First-principles data

With r²SCAN+rVV10, we obtain for SF4 adsorbed on bare NiSi(010), in the setting Pnma, whose b is the shortest axis (coverage 0.89 per nm², intact) (remark: not checked against measurements; the thin slab distorts; the surface is metastable, as it has a lower form; at best metastable, as a reacted form is lower in r2SCAN+rVV10) an adsorption energy (negative if bound) of -1.37 eV.
With r²SCAN+rVV10, we obtain for rutile-type TiO2 with 2 substitutional La on the Ti sublattice and 1 vacancy on the O sublattice per 8-formula-unit cell (lowest-energy ordering identified, epitaxial (110) film strained biaxially by -2%, P1, parent rutile axes with a ≤ b) (remark: this method missed its lab check; the rutile cell is probably only metastable; the rutile cell is partly reconstructed; for one orientation of the dopants; r2SCAN+rVV10 missed a lab check of how strain shifts anatase's soft mode; undoped rutile TiO2 comes out much too soft) a soft-mode frequency along a of 173 cm-1, a soft-mode frequency along b of 228 cm-1, a soft-mode frequency along c of 125 cm-1, a soft-mode share of the ionic permittivity along a of 0.08, a soft-mode share of the ionic permittivity along b of 0.13 and a soft-mode share of the ionic permittivity along c of 0.24.
With rev-vdW-DF2//r²SCAN+rVV10, we obtain for atomic S adsorbed on a-SiO2 with 4.1 OH nm⁻² (0.69/nm² coverage) (remark: the same calculation in r2SCAN+rVV10 missed its lab check; one small patch, and a learned potential made the glass; the surface is metastable, as it has a lower form; a bond of the surface opens) an adsorption energy (negative if bound) of -1.76 eV.
Calculations on a V_O–2H complex in amorphous InGaZnO4 (quench rate 270 K/ps) (average over sites) with HSE06 + transition-state theory with r²SCAN prefactors (remark: a learned potential made the glass; not checked against measurements) yield a log10 of the lowest-barrier hop's rate per second (charge 0, H moves among the metals, at 100 °C) of 0.6, a log10 of the lowest-barrier hop's rate per second (charge 0, H moves among the metals, at 250 °C) of 4.1 and a log10 of the lowest-barrier hop's rate per second (charge 0, H moves among the metals, at 400 °C) of 6.0.
With rev-vdW-DF2, we obtain for CH2CCCH2CHC* dissociation to CH2CCCHCHC* + H* at the (211) surface of iridium (remark: not checked against measurements) a reaction energy (each species adsorbed separately) of -0.32 eV.
Calculations on a Pca2_1 ZrO2 (001) slab in vacuum (6 cation layers) (polar along c, 1 O removed from each face per 27 Å² cell and 2 Cl added per O removed, polarity labels refer to the as-cut slab) with HSE06 on r²SCAN+rVV10 geometries (remark: not checked against measurements; the film left that phase as it relaxed, and what it became depends on the search; rough, as the bare film leaves this phase) yield an energy change from the bare film (per O replaced by 2 Cl, taking up HCl and giving off H2O, negative if favorable) of -0.850 eV.
With r²SCAN+rVV10, we obtain for the reaction 1/2 Cl2(g) → Cl(surface) on Cl-adsorbed GaAs(110) (θ = 3.0 Cl/nm², initially adsorbate-free surface) (1.35 nm² surface cell) (remark: this method missed its lab check on metals; a rebuilt layer, which a real surface needn't reach) a mean reaction energy (from zero up to this coverage) of -1.83 eV and a mean reaction energy (from 1.5 per nm² up to this coverage) of -1.96 eV.
With PBE0-D3(BJ)//ωB97X-D3(BJ), we obtain for dissociative electron attachment to gas-phase SiH2(OH2) giving SiH(OH2)⁻ (a weakly bound complex of fragments) + H (remark: not checked against measurements) a thermochemical threshold energy at 0 K of 1.98 eV.
With DD-r²SCAN, we obtain for the (Si_Hf + Cu_i) complex in monoclinic HfO2 (most stable configuration of each charge state) (remark: not checked against measurements) a lowest principal value of the elastic dipole (positive if it expands the crystal) (charge +1, Fermi level at the valence band top) of -14.8 eV, a middle principal value of the elastic dipole (positive if it expands the crystal) (charge +1, Fermi level at the valence band top) of -1.1 eV and a highest principal value of the elastic dipole (positive if it expands the crystal) (charge +1, Fermi level at the valence band top) of 10.0 eV.
With harmonic transition-state theory on optB88-vdW//rev-vdW-DF2, we obtain for I elimination from adsorbed cyclo[CH(SiI2)CHCHCHCH] to adsorbed cyclo[CH(SiI)CHCHCHCH] plus adsorbed I on the Si-terminated NbSi2(10-12) surface (remark: the same calculation in rev-vdW-DF2 missed its lab check on barriers) a log10 of the backward rate constant in s⁻¹ (300 °C, per site at unit coverages) of 8.6.
Calculations on an Al atom (bonded to 3 N, and to O of the surface) of intact adsorbed Al(NMe2)3 on amorphous Al2O3 with 7.2 OH per nm² (coverage 0.90 per nm²) with PBEsol ΔSCF on r²SCAN+rVV10 geometries (remark: its lab check passed, but had no case like this; one small patch, and a learned potential made the glass; the surface is metastable, as it has a lower form; at best metastable, as a reacted form is lower; a bond of the surface opens) yield a core-level Al 2p3/2 binding-energy shift (relative to the substrate's own line) of -0.28 eV.
Calculations on N on O's site with added H (charge +3; spin moment 1 μB; 1.8 Å into the amorphous In3GaZn2O8 from the interface; nearest its centre are Zn at 1.1 Å, O at 1.5 Å and H at 1.9 Å) in a stack of amorphous HfO2/amorphous In3GaZn2O8 heterostructure with PBEsol on HSE06 geometries (remark: atoms' shifts narrowly missed their lab check; one small model of the interface; includes a wider rearrangement of the stack; atoms move off their sites; a lower structure may be missing) yield an initial-state Zn 2p binding-energy shift caused by the defect (one atom 1.1 Å from the defect's centre) of 0.85 eV, an initial-state O 1s binding-energy shift caused by the defect (one atom 1.5 Å from the defect's centre) of 0.97 eV, an initial-state O 1s binding-energy shift caused by the defect (one atom 2.5 Å from the defect's centre) of 0.49 eV, an initial-state In 3d binding-energy shift caused by the defect (one atom 2.6 Å from the defect's centre) of 0.64 eV, an initial-state O 1s binding-energy shift caused by the defect (one atom 2.6 Å from the defect's centre) of 1.48 eV and an initial-state O 1s binding-energy shift caused by the defect (one atom 3.0 Å from the defect's centre, the 3rd highest in value of 3 sorts there) of 0.46 eV.
With DFT-PBEsol, we obtain for P at the Rh(111)/3C-SiC(111) coincidence interface with Si-terminated SiC (0.75 nm² of interface per solute atom, surface cell ratio 4:3, relative rotation 30°, residual SiC strain 0.7% / 0.7%) (remark: the same calculation in r2SCAN missed its lab check; an idealized interface, with no sites tried inside the SiC; the conductor would break within itself first) a Rice-Wang change in the work of separation per solute atom (negative if embrittling) (solute on the Rh fracture surface) of -1.25 eV.
Calculations on the aqueous species Sn(OH)(H2O)3⁺ (distorted seesaw, singlet) with B3LYP-D4/C-PCM with no outer waters yield a O-H bond length of the most positive H of 0.973 Å, a zero-point energy of 219.8 kJ/mol and a coordination number of Sn of 4.
Calculations on CdMo6Se8 [R-3] (r2SCAN structure) with LAK + Boltzmann transport with a constant mean free path (remark: the same calculation in r2SCAN missed its lab check) yield an apparent carrier density from the size of the mean Hall coefficient at 295 K of 0.849 ×10²² cm⁻³ and a Hall mobility at 295 K per nm of mean free path of 1.54 cm²/(V s).
With r²SCAN+rVV10, we obtain for GaN:Y (33.3 cat%), layered hexagonal structure with the layers fixed flat (σ = 0, single SQS configuration, Ga32Y16N48) (remark: not checked against measurements) a lattice constant a of 3.537 Å and a lattice constant c of 4.803 Å.
With RPBE on rescaled r²SCAN geometries, we obtain for a free-standing 1.19 nm diameter [10-10] nanowire of WC [P-6m2] (54 atoms per repeat, as W27C27, 300 K, current along the wire) (remark: not checked against measurements; the k-mesh may miscount a channel) a ballistic conductance of 2.59 G₀, a ballistic conductance per cross-sectional area of 0.177 ×10¹⁵ S/m², a ratio to the bulk's ballistic conductance per area of 0.644, a ratio to the bulk's conductivity (at the same constant relaxation time) of 0.143 and a share of the ballistic conductance in the majority spin channel of 47 %.
Calculations on the gas-phase dissociative electron attachment e⁻ + SiMe2(NHMe) → SiMe2 + NHMe⁻ with ωB97M-V//ωB97X-D3(BJ) (remark: not checked against measurements) yield a thermochemical threshold energy at 0 K of 2.64 eV.
Calculations on the gas-phase dissociative ionization e⁻ + SnH(vinyl) → SnH + C2H3⁺ + 2 e⁻ with CCSD(T)//ωB97X-D3(BJ) (remark: not checked against measurements) yield a thermochemical threshold energy at 0 K of 11.36 eV.
With DFT (r2SCAN), we obtain for an O vacancy holding one H (charge 0; as H on metal; the missing O was bonded to 1 Ga and 3 Zn; nearest metals Ga at 1.7 Å, Zn at 2.1 Å, Zn at 2.1 Å, Zn at 2.5 Å and Ga at 3.2 Å) in amorphous Ga-Zn oxide (Ga:Zn = 1:5) (remark: not checked against measurements; a learned potential made the glass; this form is never the stable one in HSE06) a standard deviation of the whole ESR pattern from In, Ga and H hyperfine splittings of 86.4 mT, a standard deviation of the whole ESR pattern from In, Ga and H hyperfine splittings (without the nucleus that adds most) of 1.2 mT and a participation ratio of the spin (as a share of a cell of about 150 atoms) of 0.039.
Calculations on the etch step *MoOCl3 + *Cl → MoOCl4(g) (the Mo is an adatom, and takes Cl from the terrace) on Mo(110) bearing 0.9 terrace Cl per nm² (1.12 nm² surface cell) with r²SCAN+rVV10 yield a zero-point correction to the reaction energy (to the separated products) of 0.01 eV.
Calculations on the etch step (*Si)SiF3 + HF(g) → *SiH + SiF4(g) (HF breaking the last Si-Si back bond; once the site has reacted with 2 F2) on fluorine-terminated silicon (110) with one Si-F bond per top-layer atom (1.25 nm² surface cell) with rev-vdW-DF2//r²SCAN+rVV10 (remark: not checked against measurements; may include the relief of strain in an etched pit) yield a reaction energy (from the separated reactants to the separated products) of -2.47 eV, a reaction energy (from the separated reactants to the adsorbed products, before desorption) of -2.58 eV and a desorption energy of the gaseous product of 0.11 eV.
With PBE0-D3(BJ)//ωB97X-D3(BJ), we obtain for the Si(OH)3⁺ + F + 2e⁻ channel in electron ionization of gaseous SiF(OH)3 (remark: not checked against measurements) a thermochemical threshold energy at 0 K of 13.58 eV.
With r²SCAN+rVV10, we obtain for Pca21 Y:ZrO2 (6.25% Y on the cation sublattice, 1.56% compensating V_O on the O sublattice, dopants filling adjacent (001) cation planes in sequence) (σ = 0, Zr30Y2O63 simulation cell, monodomain, direction 1 = longest axis, direction 3 = +P defined from the fluorite structure) a clamped-ion piezoelectric constant e33 of 0.58 C/m², an internal-strain part of the piezoelectric constant e33 of -1.42 C/m² and a clamped-ion elastic constant C33 of 429 GPa.
Calculations on the elementary step Mo(PF3)2* + * → Mo(PF3)* + PF3* on tetragonal MoSi2(112) with Si termination with rev-vdW-DF2 yield a Mo-P distance in the transition state (breaking bond) of 3.56 Å, a magnitude of the transition state's imaginary frequency (rigid slab) of 42 cm-1, a net Bader charge on the adsorbate in the transition state of -0.11 e and a zero-point correction to the forward barrier of -0.05 eV.
Calculations on one H2O molecule in AlN in the amorphous state (most stable site in a single supercell, center 1.77 Å from the nearest unperturbed host atom, shortest guest–host distance d(H–N) = 1.47 Å, static) with r²SCAN+rVV10 (remark: a learned potential made the glass; bonds of the glass change; for the intact gas, which may also react with the glass) yield a harmonic wavenumber of the guest with the glass held still (highest mode) of 2860 cm-1, a harmonic wavenumber of the guest with the glass held still (2nd highest mode) of 2010 cm-1, a harmonic wavenumber of the guest with the glass held still (3rd highest mode) of 1640 cm-1, a harmonic wavenumber of the guest with the glass held still (4th highest mode) of 1260 cm-1, a harmonic wavenumber of the guest with the glass held still (5th highest mode) of 1020 cm-1 and a harmonic wavenumber of the guest with the glass held still (6th highest mode) of 910 cm-1.
With r²SCAN-D4//ωB97X-D3(BJ), we obtain for the gas-phase dissociative electron attachment e⁻ + GaCl(NMe3) → Ga(NMe3) + Cl⁻ (remark: not checked against measurements) a thermochemical threshold energy at 0 K of 1.26 eV.
Calculations on the etch step *NH2 + *NH → *N + NH3(g) (NH3 forming from NH2 and a neighbouring NH; once the site has reacted with 3 HF) on clean (10-10) facet of GaN (0.99 nm² surface cell) with RPBE//r²SCAN+rVV10 (remark: not checked against measurements; may include halogens' moves to other cations; other bonds change too; the initial surface may have a lower form) yield a reaction energy (to the separated products, at the best site found) of 1.73 eV.
Calculations on outward diffusion of C at the Rh(111) surface (1.8 C atoms/nm², from its most stable site 2.15 to 4.3 Å deep to that up to 2.15 Å deep) with r²SCAN+rVV10 + harmonic transition-state theory on rescaled rev-vdW-DF2 geometries and vibrations (remark: the slab may have a lower magnetic state) yield a log10 of the rate constant in s⁻¹ (200 °C) of -10.6, a log10 of the rate constant in s⁻¹ (300 °C) of -6.5 and a log10 of the rate constant in s⁻¹ (400 °C) of -3.6.
With r²SCAN on HSE06 geometries, we obtain for Va_O in β-Ga2O3 [C2/m] (charge +1, spin 1/2, on the O site with 3 Ga at a mean 1.91 Å, about Cs symmetry, nucleus: Ga with 3 O at 1.84 to 1.87 Å, with the most spin) (remark: this charge is never the stable one) a quadrupole coupling eQVzz/h of ⁶⁹Ga of 23.5 MHz and a net spin on the atom (in its Voronoi cell) of 0.431 electrons.
Calculations on an O atom (bonded to 1 Ga and 3 Zn; 2.96 Å from the defect) at interstitial H (charge +1; as a hydroxyl; nearest metals In at 2.5 Å, In at 2.6 Å, Zn at 2.7 Å, In at 2.8 Å and Zn at 2.8 Å) in amorphous In-Ga-Zn oxide (In:Ga:Zn = 1:1:2) with DFT (r2SCAN) (remark: not checked against measurements; a learned potential made the glass; without the cell's charged background, about 0.2 eV higher per unit of positive charge; with the core hole its sign may differ) yield an initial-state O 1s binding-energy shift (relative to its element's mean in the defect-free film) of -0.40 eV and an initial-state O 1s binding-energy shift (relative to the same atom without the defect) of 0.10 eV.
With HSE06 on r²SCAN geometries, we obtain for an In atom (bonded to 6 O; 3.14 Å from the defect) at an O vacancy (charge +2; the missing O was bonded to 4 In; nearest metals In at 2.3 Å, In at 2.5 Å, In at 2.5 Å, In at 2.6 Å and In at 3.1 Å) in In2O3 in the amorphous state (remark: such values missed their lab check, which had only other elements; a learned potential made the glass) a quadrupole coupling C_Q of ¹¹⁵In of -243 MHz.